According to DFT (r2SCAN), tetragonal F1 In1 O3 Sn1 in P4<sub>2</sub>/m, No. 84 has a density of 5.20 g/cm³, an energy above competing phases of 187 meV/atom and a cohesive energy of 4.41 eV/atom.
At the DFT code (PBEsol) level, GaAs: GaAs with 1 Te added and 3 As removed, in charge state −1, structure c00262 shows an energy from the start of -0.08 eV.
At the VASP (PBEsol, Makov-Payne) level, the Sn impurity in Al<sub>30</sub>Ga<sub>18</sub>N<sub>48</sub> strained by +1% shows a (+/−) depth of -0.126 eV and a correlation energy U of 0.345 eV.
At the r2SCAN+rVV10 level, rhombohedral Ag1 Cl6 K1 Pt1 in R3, No. 146 shows a density of 4.34 g/cm³ and a cohesive energy of 3.09 eV/atom.
According to VASP (PBEsol with hybrid band edges), WSe<sub>2</sub> with 10^20.6 niobium dopant atoms per cubic centimetre, synthesized at 1025 °C with the anion share set to 0.55 has a log10 of the holes per cm³ of 20.60, a log10 of the solubility per cm³ of 20.80 and a supersaturation of -0.125 eV.
According to DFT (PBEsol), an isolated Sn atom in bulk Ag subjected to +0.6 GPa at 500 °C (remark: positive pressure is hydrostatic tension) has a solute-vacancy binding energy of 0.181 eV, an exchange barrier of 0.483 eV and a solute's relaxation volume of 4.71 Å³.
At the VASP (PBEsol) level, GaAs grown in a hydrogen ambient (10^−1 bar, 875 °C, anion share 0.3) with Zn at a doping level of 10^19.25 cm⁻³ and given a post-growth anneal at 475 °C (remark: in holes, at the solubility limit) shows a log10 of the doping limit per cm³ of 20.52.
At the DFT code (PBEsol) level, Si: the Si(001) surface with 1 As, 1 P and 4 H added, structure 781b9a shows an energy from the start of -1.86 eV.
According to VASP (PBEsol with hybrid band edges), MoTe<sub>2</sub> with 10^20.52 niobium dopant atoms per cubic centimetre, synthesized at 800 °C with the anion share set to 1 has a log10 of the holes per cm³ of 20.52, an acceptor level of 0.110 eV and a supersaturation of 0.0733 eV.
According to DFT (r2SCAN), triclinic Mg1 Mo1 O3 in P-1, No. 2 has a density of 5.27 g/cm³ and an energy above competing phases of 45 meV/atom.
At the hybrid DFT (HSE06) level, orthorhombic Ag4 Ba1 S3 in Cmcm, No. 63 shows a calculated least direct gap of 1.82 eV.
At the DFT (PBE) level, monoclinic Si2 Y1 Zr1 in P2<sub>1</sub>/m, No. 11 shows a density of 5.01 g/cm³, an energy above competing phases of 29 meV/atom, a cohesive energy of 5.75 eV/atom and a states at Fermi level of 0.42 per eV per atom.
According to r2SCAN+rVV10, trigonal Ce1 H2 O6 P2 in P-3m1, No. 164 has a density of 3.36 g/cm³, an energy above competing phases of 120 meV/atom and a cohesive energy of 5.29 eV/atom.
According to DFT (r2SCAN), hexagonal Ca3 Ge1 O5 in P6<sub>3</sub>mc, No. 186 has a volume of 14.3 Å³ per atom.
At the r2SCAN+rVV10 level, the (20-21) hexagonal H2 Ni2 Th1 surface in P6/mmm, No. 191 (non-spin-polarized) shows a surface energy of 1.69 J/m².
According to r2SCAN+rVV10, BaBe3Se4 in C2/m has a net moment of 0.00 μB per atom.